According to DFT-LDA, LiHgN (space group R3m) has a calculated bandgap of 0.0 eV.
According to revPBE0, YSc2Al3N6 (space group P3m1) has a calculated bandgap of 1.8 eV.